Simulation summary

compound & space group & case & theory & result \\
\hline
Pb$_{2}$SSe & - & 2D slab, uniaxial strain of +4% parallel to the shortest primitive vector, no Poisson relaxation & LDA & strain energy 11.51 meV/atom; in-plane uniaxial stress (+ tensile, − compressive) 2.010 N/m \\
orthorhombic Al$_{2}$Pt$_{2}$Co & No. 44 & - & MACE-MPA-0 (machine-learned potential) & lowest Γ-point phonon frequency excluding acoustic modes (imaginary reported as negative) 73.94 cm^-1 \\